Calculated properties

r2SCAN+rVV10 run on Zn-alloyed SrZrO3 perovskite with 1 Zn on the Sr sublattice per 8 formula units, zero stress, Pm (remark: not checked against measurements) finished: effective coordination number of Zn = 3.8, maximum Zn displacement from the ideal position = 0.83 Å, average length of the bonds to zirconium = 2.098 Å, shortest bond distance involving zirconium = 2.038 Å, effective coordination number of Zr = 5.9, maximum Zr displacement from the ideal position = 0.12 Å
DFT-HSE06 run on an O vacancy with added H and OH near the interface of SiO2 on Si0.75Ge0.25(001) strained to Si, 0.3 Å into the Si0.75Ge0.25 from interface 1 (remark: one site in one model; shallow levels aren't counted; a lower structure may be missing) finished: thermodynamically stable charge state for all Fermi levels in the Si0.75Ge0.25 gap = 0.00 e
HSE06 ΔSCF on r2SCAN geometries run on a-InGaZnO (In:Ga:Zn = 5:1:3), O atom (of those within 4 Å) whose 1s level changes most at interstitial H (charge -1) (remark: not checked against measurements; a learned potential made the glass; without the cell's charged background, about 0.2 eV higher per unit of positive charge; some sites include a lasting rearrangement of the glass; most sites probably have a lower form) finished: mean O 1s core-level binding-energy shift over the 3 sites bonded to 1 In, 1 Ga and 2 Zn (relative to the O mean in the defect-free film) = -0.01 eV
DFT-r2SCAN run on ordered In0.25Al0.75P in No. 215, scandium substituting for aluminum, atomically ordered alloy finished: net atomic charge of Sc from Bader analysis, defect charge state 0 = 1.74 e
binary-encounter-Bethe (BEB) theory on Hartree-Fock orbitals with an ωB97M-V threshold run on gaseous AsCl3, name: arsenic trichloride (remark: this method missed its lab check) finished: peak value of the total electron ionisation cross-section Q_ion = 12.3 Å²
harmonic transition-state theory on RPBE//rev-vdW-DF2 run on Al(CH3)I(ads) → AlI(ads) + CH3(ads) on Al/Cu-terminated θ CuAl2(101) finished: log10(k_f/s⁻¹) at 200 °C = 4.2, log10(k_f/s⁻¹) at 300 °C = 5.5, log10(k_f/s⁻¹) at 400 °C = 6.4, log10 of the reverse rate constant in s⁻¹ at 300 °C, per site at unit coverages = 5.9
DFT-PBEsol run on antipolar orthorhombic (Pbca) Hf0.5Zr0.5O2 with uncompensated vacancies on 1.56% of the O sites, clamped to the polar phase's (111) plane at +2% biaxial strain, in its own lowest orientation, one quasi-random Hf16Zr16O63 cell (remark: not checked against measurements) finished: minimum pseudocubic lattice parameter = 5.061 Å, pseudocubic lattice parameter b_pc, with a_pc ≤ b_pc ≤ c_pc = 5.087 Å, maximum pseudocubic lattice parameter = 5.278 Å
HSE06-D3(BJ)//r2SCAN+rVV10 run on clean wurtzite ZnO(10-10) surface, etch step (*F)(*O)3ZnF → the surface without it + ZnF2(g) (ZnF2 leaving; once the site has reacted with 2 HF), 1.34 nm² slab model (remark: not checked against measurements) finished: reaction energy to separated products = 3.56 eV, desorption energy E_des of the volatile product = 1.72 eV
DFT-PBEsol run on amorphous InGaZnO4 with 6.9 OH/nm², band of the symmetric C-H stretch of CH3 bonded to C (3 modes per cell) at the reacting site before the step O-SiH2(NHtBu)* + H2O → O-SiH2(OH)* + tBuNH2 (earlier: SiH2(NHtBu)2 binds at O-H and loses NHtBu as tBuNH2), A_cell = 1.2 nm² (remark: not checked against measurements; one small patch, and a learned potential made the glass) finished: IR intensity per cell with the field normal to the surface = 8.4 km/mol
rev-vdW-DF2 run on CH3CH2OH* → CH3CHOH* + H* step on the (111) facet of Rh precovered with 1.3 hfac per nm², 1.57 nm² cell, hfac: hexafluoroacetylacetonate (remark: this method missed its lab check on clean surfaces' barriers) finished: transition-state energy relative to the adsorbed reactant = 0.80 eV, E_a of the reverse step, with the products adsorbed apart as the reference = 0.75 eV
PBE0-D3(BJ)//ωB97X-D3(BJ) run on the reactant complex of the gas-phase protolysis Ti(N(CH3)2)2Cl2 + CH3OH → Ti(N(CH3)2)(CH3O)Cl2 + HN(CH3)2, singlet (remark: not checked against measurements) finished: ΔH(298 K) relative to separated reactants = -35.7 kJ mol⁻¹
transition-state theory with Eckart tunneling on ωB97M-V//ωB97X-D3(BJ) run on gas-phase silylation reaction VCl4 + SiH4 → V(SiH3)Cl3 + HCl (remark: not checked against measurements) finished: base-10 logarithm of the limiting high-pressure rate constant k_∞ in cm³ molecule⁻¹ s⁻¹ at 100 °C = -34.6, base-10 logarithm of the limiting high-pressure rate constant k_∞ in cm³ molecule⁻¹ s⁻¹ at 200 °C = -29.9, base-10 logarithm of the limiting high-pressure rate constant k_∞ in cm³ molecule⁻¹ s⁻¹ at 300 °C = -26.7, base-10 logarithm of the limiting high-pressure rate constant k_∞ in cm³ molecule⁻¹ s⁻¹ at 400 °C = -24.5
DFT-r2SCAN run on zinc-blende GaSb in F-43m, Be on Ga's site next to Te on Sb's site, charge 0, C3v symmetry finished: Be–Sb separation averaged over 3 neighbours of the defect's beryllium atom (64-site supercell, single-k-point sampling) = 2.482 Å, net spin magnetic moment = 0 μB
DD-RSH-CAM run on zinc-blende CdS, gadolinium substituting for cadmium (remark: a further charge may be stable; this method missed its lab check) finished: highest thermodynamically stable charge state = 1 e, lowest charge state that is stable = 0.00 e
DFT-r2SCAN run on monoclinic ZrO2 in No. 14, technetium substituting for zirconium, μ_tot(q = -3) = 2 μB, μ_tot(q = -4) = 1 μB, q = -3 in a metastable atomic configuration (remark: one charge is never the lowest (negative U)) finished: ΔQ in the one-dimensional configuration coordinate diagram (-3/-4) = 7.89 amu^½ Å, maximum atomic displacement between charge states -3 and -4 = 0.91 Å
DFT-HSE06 run on Si3N4/Al0.25Ga0.75N (polar faces), Si atom (bonded to 3 N at 1.73 to 1.77 Å and 1 Si at 2.64 Å; 1.3 Å from the defect's centre; 3.3 Å into the amorphous Si3N4 from the interface at the N face (000-1) of Al0.25Ga0.75N) at an N vacancy (charge -1; 4.0 Å into the amorphous Si3N4 from the interface at the N face (000-1) of Al0.25Ga0.75N) in a stack (remark: one small model of the interface; a bond of the stack has broken) finished: ground-state IAO charge of Si = 0.98 e